Computed values

WC run on HfZrMo4O16 (No. 5) (remark: doubtful) finished: hole eff. mass (directional harmonic avg.) = 2.112 m₀
rVV10 run on C3H4I2O2 (No. 14), at a pressure of 0.5 GPa finished: hole eff. mass (directional harmonic avg.) = 1.783 m₀
rev-vdW-DF2 run on PF3 (Ama2), +0.75% biaxial strain in the (100) plane (remark: doubtful) finished: hole eff. mass (directional harmonic avg.) = 6.731 m₀
SG4 run on C6H18Si2S (No. 15) (remark: doubtful) finished: hole eff. mass (directional harmonic avg.) = 7.321 m₀
r2SCAN+D4 run on xenon(II) bromide (XeBr2) (No. 139) (remark: doubtful) finished: hole eff. mass (directional harmonic avg.) = 3.566 m₀
PBEsol run on RbSeO2F (P21/m) (remark: doubtful) finished: hole eff. mass (directional harmonic avg.) = 3.648 m₀
PBEsol run on RbInAsH (No. 186) finished: hole eff. mass (directional harmonic avg.) = 0.153 m₀
r2SCAN+D3(BJ) run on C3H12TlN (R3m), at 3 GPa (remark: doubtful) finished: hole eff. mass (directional harmonic avg.) = 0.984 m₀
LMBJ run on K4Au2PBi (Amm2) (remark: doubtful) finished: hole eff. mass (directional harmonic avg.) = 2.000 m₀
r2SCAN+rVV10 run on HfZrPtS6 (Cm) finished: hole eff. mass (directional harmonic avg.) = 0.697 m₀, isotropic shear modulus μ (Hill approximation) = 22.65 GPa, polycrystalline Young's modulus (Hill) = 56.33 GPa, VRH Poisson's ratio = 0.244
AM05 run on rubidium monouranate (Rb2UO4) (No. 65) finished: hole eff. mass (directional harmonic avg.) = 3.188 m₀
LAK run on MgBeSi2As4 (No. 82), (001) plane strained biaxially by -3%, remaining dimensions unchanged finished: hole eff. mass (directional harmonic avg.) = 0.300 m₀, elastic strain energy = 21.38 meV atom⁻¹, average in-plane stress (σxx + σyy)/2 (tensile > 0) = -5.570 GPa
PBEsol run on Cd4SSe2Te (No. 121) finished: hole eff. mass (directional harmonic avg.) = 0.188 m₀
PBEsol run on AgAsF4 (No. 123) (remark: doubtful) finished: hole eff. mass (directional harmonic avg.) = 6.020 m₀
WC run on Pb2GeSe4 (No. 11) (remark: doubtful) finished: hole eff. mass (directional harmonic avg.) = 0.545 m₀
r2SCAN+D3(BJ) run on carbon dioxide (CO2) (No. 136), at a pressure of 1.5 GPa (remark: doubtful: two programs disagree under rVV10) finished: hole eff. mass (directional harmonic avg.) = 2.601 m₀
PBEsol run on Tl2ZnF4 (I4/mmm) finished: hole eff. mass (directional harmonic avg.) = 1.613 m₀, median photon energy hν for optical transitions = 7.062 eV, isotropic shear modulus μ (Hill approximation) = 7.56 GPa, polycrystalline Young's modulus (Hill) = 21.54 GPa, C11 = 80.37 GPa
PBEsol run on LaYAl2O6 (No. 44), ε_[100] = -1.6%, uniaxial (remark: doubtful) finished: hole eff. mass (directional harmonic avg.) = 0.982 m₀
PBEsol run on Mg3Hg2Te5 (No. 119) finished: hole eff. mass (directional harmonic avg.) = 0.237 m₀, isotropic shear modulus μ (Hill approximation) = 12.51 GPa, polycrystalline Young's modulus (Hill) = 33.86 GPa, C11 = 60.15 GPa, C12 = 23.22 GPa
PBEsol run on La2ScInO6 (No. 14), at a pressure of 9 GPa (remark: doubtful) finished: hole eff. mass (directional harmonic avg.) = 1.296 m₀
GFN1-xTB (tight binding) run on B2PAs (No. 122), ε_[001] = +0.8%, uniaxial finished: hole eff. mass (directional harmonic avg.) = 0.224 m₀, elastic strain energy = 0.628 meV atom⁻¹, uniaxial stress (+ tensile, − compressive) = 2.026 GPa
PBEsol run on SrAg2GeS3Se (No. 4) (remark: doubtful: the gap is so narrow that the bands may be inverted) finished: hole eff. mass (directional harmonic avg.) = 0.387 m₀
HISS run on C6H12N2S4 (No. 2), at a pressure of 1 GPa (remark: doubtful) finished: hole eff. mass (directional harmonic avg.) = 1.705 m₀
PBEsol run on V2Si2O7 (Fd-3m) (remark: doubtful) finished: hole eff. mass (directional harmonic avg.) = 3.376 m₀
WC run on wurtzite aluminium nitride (No. 186) finished: hole eff. mass (directional harmonic avg.) = 0.709 m₀
r2SCAN run on Sr2Bi2O2Se3 (No. 12), biaxially strained by +1.5% in the (001) plane (remark: doubtful) finished: hole eff. mass (directional harmonic avg.) = 0.475 m₀
GLLB-SC run on Cd5HgS5Se (No. 8) finished: hole eff. mass (directional harmonic avg.) = 0.411 m₀
r2SCAN run on double perovskite strontium yttrium tantalate, at a pressure of 8 GPa (remark: doubtful) finished: hole eff. mass (directional harmonic avg.) = 3.274 m₀
LDA run on Cd2HgZnS4 (No. 8) finished: hole eff. mass (directional harmonic avg.) = 0.212 m₀
PBEsol run on Sc2In2P3F3 (No. 5), ε_[010] = -1.5%, uniaxial finished: hole eff. mass (directional harmonic avg.) = 1.330 m₀, elastic strain energy = 0.510 meV atom⁻¹, uniaxial stress (+ tensile, − compressive) = -0.478 GPa
PBEsol+D3(BJ) run on Bi6O8Te (R-3) (remark: doubtful) finished: hole eff. mass (directional harmonic avg.) = 1.295 m₀
AM05 run on calcium dicarbide (CaC2) (No. 139), biaxially strained by +4.5% in the (001) plane finished: hole eff. mass (directional harmonic avg.) = 1.994 m₀, elastic strain energy = 19.79 meV atom⁻¹, average in-plane stress (σxx + σyy)/2 (tensile > 0) = 4.184 GPa